DFT results

LDA predicts that hexagonal MoReTe₄ (space group #187) has a magnetic moment per atom of 0.00 Bohr magnetons per atom.
PBE+U gives rhombohedral ErNbC₂ (space group #166) a magnetic moment per atom of 0.75 Bohr magnetons per atom.